RbSbS2 in P-1; r2SCAN+rVV10; mass density 3.85 g/cc; energy above the convex hull of competing phases -29 meV per atom; cohesive energy 3.32 eV atom⁻¹
Dy4SnTe3 in #139; DFT-r2SCAN; mass density 8.16 g/cc; energy above the convex hull of competing phases -1 meV per atom; D(EF) 0.38 per eV per atom
HgCdTeS in #160; r2SCAN+rVV10; mass density 6.60 g/cc; energy above the convex hull of competing phases 85 meV per atom; cohesive energy 2.30 eV atom⁻¹; D(EF) 0.01 per eV per atom
Hg4CdTe5 in I-4m2; r2SCAN+rVV10; mass density 7.43 g/cc; energy above the convex hull of competing phases 2 meV per atom; cohesive energy 1.91 eV atom⁻¹
disodium tin trioxide in #63, no spin; r2SCAN+rVV10; mass density 4.07 g/cc; cohesive energy 4.17 eV atom⁻¹
MgScGaO4 in #160; DFT-r2SCAN; mass density 4.29 g/cc; energy above the convex hull of competing phases 50 meV per atom; cohesive energy 5.80 eV atom⁻¹
Sr24PaV15O64 in R3m; DFT-r2SCAN; mass density 4.61 g/cc; energy above the convex hull of competing phases 31 meV per atom; cohesive energy 6.02 eV atom⁻¹
Hg4MnTe4S in #82; r2SCAN+rVV10; mass density 7.29 g/cc; energy above the convex hull of competing phases 114 meV per atom; cohesive energy 2.19 eV atom⁻¹
1T-Sc2CCl2; r2SCAN+rVV10; mass density 3.18 g/cc; energy above the convex hull of competing phases -58 meV per atom; cohesive energy 5.63 eV atom⁻¹
MgPtF6 in #148; DFT-r2SCAN; mass density 5.65 g/cc; energy above the convex hull of competing phases -85 meV per atom; cohesive energy 4.01 eV atom⁻¹
La2NiSi in #38; DFT-r2SCAN; mass density 6.26 g/cc; energy above the convex hull of competing phases 33 meV per atom; cohesive energy 4.87 eV atom⁻¹; D(EF) 0.66 per eV per atom
La4Pd3Sn in Pmm2; DFT-r2SCAN; mass density 7.52 g/cc; energy above the convex hull of competing phases 54 meV per atom; cohesive energy 4.74 eV atom⁻¹; D(EF) 0.67 per eV per atom
Sb4P3O16Se in #8; vdW-DF-cx; mass density 4.53 g/cc; energy above the convex hull of competing phases 87 meV per atom
PtPbSb in P2/m; DFT-r2SCAN; mass density 11.55 g/cc; energy above the convex hull of competing phases 16 meV per atom; cohesive energy 4.05 eV atom⁻¹; D(EF) 0.44 per eV per atom
rhodonite (manganese(II) metasilicate); r2SCAN+U; mass density 3.74 g/cc; energy above the convex hull of competing phases -4 meV per atom [measured: density = 3.72 g/cm³ (rhodonite, triclinic)]
Nb12AlSn3 in #47; DFT-r2SCAN; mass density 8.47 g/cc; energy above the convex hull of competing phases 11 meV per atom; cohesive energy 5.86 eV atom⁻¹; D(EF) 1.43 per eV per atom
CdTi8Sn7F48 in Fm-3m; PBE0; mass density 3.03 g/cc; energy above the convex hull of competing phases 19 meV per atom
Sr3IrZn3 in #12; DFT-r2SCAN; mass density 5.72 g/cc; energy above the convex hull of competing phases 19 meV per atom; cohesive energy 2.70 eV atom⁻¹; D(EF) 0.58 per eV per atom
Y3O4Br in #63; DFT-r2SCAN; mass density 4.93 g/cc; energy above the convex hull of competing phases 0 meV per atom; cohesive energy 6.76 eV atom⁻¹
LaGeSb in Cmcm; DFT-r2SCAN; mass density 6.74 g/cc; energy above the convex hull of competing phases 94 meV per atom; cohesive energy 4.38 eV atom⁻¹; D(EF) 0.29 per eV per atom
Sr2Mg17 in #166, no spin; DFT-r2SCAN; mass density 2.00 g/cc; cohesive energy 1.77 eV atom⁻¹; D(EF) 0.456 per eV per atom
ZrTaBe4 in #191; DFT-r2SCAN; mass density 6.83 g/cc; energy above the convex hull of competing phases 18 meV per atom; cohesive energy 5.03 eV atom⁻¹; D(EF) 0.33 per eV per atom
YCuIn2 in #63; r2SCAN+rVV10; mass density 7.53 g/cc; energy above the convex hull of competing phases 29 meV per atom; cohesive energy 3.89 eV atom⁻¹; D(EF) 0.38 per eV per atom
Cu2CdSnTe4 in #121; r2SCAN+rVV10; mass density 6.07 g/cc; energy above the convex hull of competing phases 12 meV per atom; cohesive energy 3.13 eV atom⁻¹ [measured: density = 6.127 g/cm³ (stannite, 300 K, X-ray)]
Na4SiSe4 in #62; r2SCAN+rVV10; mass density 3.17 g/cc; energy above the convex hull of competing phases 14 meV per atom; cohesive energy 3.36 eV atom⁻¹
nickel(II) perchlorate in #148; r2SCAN+U+rVV10; mass density 3.15 g/cc; energy above the convex hull of competing phases 66 meV per atom
Ba5YO6 in #12; DFT-r2SCAN; mass density 6.16 g/cc; energy above the convex hull of competing phases 33 meV per atom; cohesive energy 5.47 eV atom⁻¹; D(EF) 0.16 per eV per atom
LiSc6Ir5 in #71; DFT-r2SCAN; mass density 10.21 g/cc; energy above the convex hull of competing phases 13 meV per atom; cohesive energy 6.10 eV atom⁻¹; D(EF) 0.37 per eV per atom
Mg36C in #164, no spin; DFT-r2SCAN; mass density 1.80 g/cc; cohesive energy 1.84 eV atom⁻¹; D(EF) 0.367 per eV per atom
Pd8Ge2Sb in #12; DFT-r2SCAN; mass density 10.73 g/cc; energy above the convex hull of competing phases 13 meV per atom; cohesive energy 4.37 eV atom⁻¹; D(EF) 0.40 per eV per atom
Sr16Al24O48NSe3 in #216; DFT-r2SCAN; mass density 3.19 g/cc
ZnAu2O4 in #141; r2SCAN+U+rVV10; mass density 9.00 g/cc; energy above the convex hull of competing phases 112 meV per atom